First-principles data

compound  system  observed  functional  remark  result
hexagonal lanthanum oxide  -  a = 3.938, c = 6.136 Å (hexagonal, precipitate in Ti alloy)  vdW-DF2  -  cell parameter a 4.003 Å; cell length c 6.357 Å
antifluorite potassium sulfide  after r2SCAN+rVV10 structural relaxation  -  r²SCAN+rVV10 with independent particles and HSE06's gap, where absorption reaches 1 per μm  by direct transitions alone, 0.21 eV above the indirect gap  computed Eg^opt 3.57 eV